Computed values

matlockite-type FISr, 2D sheet, 1L by PBE+D3(BJ) → EA 2.11 eV